Computed values

amorphous oxide with a metal composition of In:Ga:Zn = 2:1:2, O atom (bonded to 1 In, 1 Ga and 1 Zn; 2.80 Å from the defect) at an O vacancy (charge +2; the missing O was bonded to 1 In, 1 Ga and 1 Zn; nearest metals Zn at 2.7 Å, Zn at 2.7 Å, Ga at 2.8 Å, In at 3.1 Å and Ga at 3.6 Å); LAK on r2SCAN geometries (remark: such values missed their lab check; a learned potential made the glass; includes a lasting rearrangement of the glass); C_Q(¹⁷O) 4.94 MHz
amorphous In-Ga-O with In:Ga = 2:1, O atom (bonded to 2 In and 1 Ga; 2.14 Å from the defect) at an O vacancy (charge +2; the missing O was bonded to 2 In and 1 Ga; nearest metals Ga at 2.0 Å, In at 2.0 Å, In at 2.5 Å, In at 3.4 Å and In at 3.4 Å); r2SCAN (remark: such values missed their lab check; a learned potential made the glass); C_Q(¹⁷O) 6.02 MHz; quadrupole asymmetry parameter η 0.39
amorphous In-Ga-O with In:Ga = 1:2, O atom (bonded to 3 Ga at 1.85 to 1.94 Å), no defects, quench #7; HSE06 on r2SCAN geometries (remark: such values missed their lab check; a learned potential made the glass); C_Q(¹⁷O) 6.31 MHz
amorphous In-Zn oxide (In:Zn = 1:2), O atom (bonded to 2 In and 2 Zn; 3.89 Å from the defect) at an O vacancy holding two H (charge +2; as one H on metal and a hydroxyl; the missing O was bonded to 1 In and 3 Zn; nearest metals Zn at 1.7 Å, In at 1.9 Å, Zn at 2.2 Å, Zn at 2.7 Å and In at 3.3 Å); LAK on r2SCAN geometries (remark: such values missed their lab check; a learned potential made the glass); C_Q(¹⁷O) -2.94 MHz
Ga2O3 in the amorphous state, O atom (bonded to 3 Ga; 3.00 Å from the defect) at an O vacancy (charge 0; the missing O was bonded to 3 Ga; nearest metals Ga at 1.4 Å, Ga at 1.6 Å, Ga at 2.3 Å, Ga at 3.1 Å and Ga at 3.6 Å); LAK on r2SCAN geometries (remark: such values missed their lab check; a learned potential made the glass); C_Q(¹⁷O) 4.55 MHz
amorphous In-Ga-O with In:Ga = 1:5, O atom (bonded to 1 In and 3 Ga at 1.86 to 2.60 Å), no defects, quench #3; HSE06 on r2SCAN geometries (remark: such values missed their lab check; a learned potential made the glass; the sign means little, as η is near 1); C_Q(¹⁷O) 3.56 MHz
amorphous oxide with a metal composition of In:Ga:Zn = 3:2:1, O atom (bonded to 3 In; 3.22 Å from the defect) at interstitial H (charge -1; as a hydroxyl; nearest metals In at 2.4 Å, Zn at 2.4 Å, In at 2.5 Å, Ga at 2.6 Å and In at 3.1 Å); LAK on r2SCAN geometries (remark: such values missed their lab check; a learned potential made the glass; metals trap two of the electrons, and in HSE06 such forms are almost never as stable as charge +1); C_Q(¹⁷O) 5.29 MHz
amorphous oxide with a metal composition of In:Ga:Zn = 3:1:1, O atom (bonded to 3 In and 1 Zn at 1.96 to 2.36 Å), no defects, quench #5; HSE06 on r2SCAN geometries (remark: such values missed their lab check; a learned potential made the glass); C_Q(¹⁷O) -2.36 MHz
amorphous Ga-Zn oxide (Ga:Zn = 1:1), O atom (bonded to 1 Ga and 3 Zn; 3.46 Å from the defect) at an O vacancy with one H 2.2 Å away (charge -1; as H on metal; the missing O was bonded to 1 Ga and 3 Zn; the metals nearest to the vacant site are Zn at 1.5 Å, Zn at 1.9 Å, Zn at 2.1 Å, Ga at 2.3 Å and Ga at 3.4 Å); HSE06 on r2SCAN geometries (remark: such values missed their lab check; a learned potential made the glass; the structure isn't a minimum in HSE06; metals trap two of the electrons; the sign means little, as η is near 1); C_Q(¹⁷O) -3.79 MHz
amorphous In-Zn oxide (In:Zn = 2:1), O atom (bonded to 2 In and 2 Zn; 3.57 Å from the defect) at interstitial H (charge -1; as a hydroxyl; nearest metals In at 2.6 Å, In at 2.8 Å, In at 2.8 Å, In at 2.8 Å and In at 3.2 Å); LAK on r2SCAN geometries (remark: such values missed their lab check; a learned potential made the glass; it may ionize in a larger cell; metals trap two of the electrons, and in HSE06 such forms are almost never as stable as charge +1; includes a lasting rearrangement of the glass); C_Q(¹⁷O) -2.51 MHz
amorphous In-Ga-O with In:Ga = 3:1, O atom (bonded to 3 In and 1 Ga; 3.28 Å from the defect) at an O vacancy (charge +2; the missing O was bonded to 3 In and 1 Ga; nearest metals In at 2.1 Å, In at 2.2 Å, In at 2.6 Å, Ga at 2.6 Å and In at 3.6 Å); HSE06 on r2SCAN geometries (remark: such values missed their lab check; a learned potential made the glass); C_Q(¹⁷O) 2.44 MHz
amorphous oxide with a metal composition of In:Ga:Zn = 1:1:2, O atom (bonded to 4 Zn; 3.55 Å from the defect) at interstitial H (charge -1; as a hydroxyl; nearest metals Zn at 2.5 Å, Ga at 2.5 Å, Zn at 2.6 Å, Ga at 2.7 Å and Zn at 2.8 Å); HSE06 on r2SCAN geometries (remark: such values missed their lab check; a learned potential made the glass; metals trap two of the electrons, and in HSE06 such forms are almost never as stable as charge +1; includes a lasting rearrangement of the glass); C_Q(¹⁷O) 2.34 MHz